DFT results

Crystal	Space group	Theory	Volumetric mass density [g/cm³]	⟨dNN⟩ [Å]	Unit-cell parameter a [Å]	Unit-cell edge length b [Å]	Unit-cell edge length c [Å]	Interaxial angle β in the conventional cell [deg]
AgAl2S3Br	#8	HSE	3.331	2.288	12.66	3.696	7.278	98.29